First-principles data

- Zr2V6Sb9 (No. 129): PBEsol net spin moment 0.00 μB/atom
- Rb3BaNb4(PO4)8 (No. 12): PBEsol (remark: the magnetic order is undecided) net spin moment 0.02 μB/atom
- Ba12La8Ti7SnNb8O60 (No. 156): r2SCAN net spin moment 0.00 μB/atom
- TiNbB4 (No. 191): r2SCAN+rVV10 net spin moment 0.00 μB/atom
- Gd2RhSi3 (P6/mmm): r2SCAN net spin moment 1.21 μB/atom
- CuGePSe (No. 160): r2SCAN net spin moment 0.00 μB/atom
- SrNi2Si2N (No. 139): r2SCAN net spin moment 0.00 μB/atom
- Zn4Te3S (Pmm2): r2SCAN+rVV10 net spin moment 0.00 μB/atom
- TlScS2 (No. 194): r2SCAN+rVV10 net spin moment 0.00 μB/atom
- YCuGa2 (No. 65): r2SCAN net spin moment 0.00 μB/atom
- Ni2GaGe3 (No. 115): r2SCAN net spin moment 0.00 μB/atom
- Hf3ZrN4 (Cmmm): r2SCAN net spin moment 0.00 μB/atom
- SrGa2Ge2O8 (No. 14): HSE06 net spin moment 0.00 μB/atom
- Ba5Zn6 (Cmmm): revTPSS net spin moment 0.00 μB/atom
- Ag8In8AsTe15 (No. 5): HSEsol net spin moment 0.00 μB/atom
- Cd2GeS4 (No. 121): HSE06+D3 net spin moment 0.00 μB/atom
- La16TcO16Se3S8 (No. 8): r2SCAN net spin moment 0.00 μB/atom
- Mo5Be2B4 (No. 65): r2SCAN net spin moment 0.00 μB/atom
- Be2Sn2AsP3 (No. 5): r2SCAN net spin moment 0.00 μB/atom
- Cu2InAlSe4 (No. 82): HSE06 net spin moment 0.00 μB/atom
- Cu2AgSn (No. 225): r2SCAN net spin moment 0.00 μB/atom
- La3CuGeSe7 (No. 173): r2SCAN net spin moment 0.00 μB/atom
- In3AsSe6 (No. 6): r2SCAN+rVV10 net spin moment 0.00 μB/atom
- Li2SrI4 (C2/m): r2SCAN+rVV10 net spin moment 0.00 μB/atom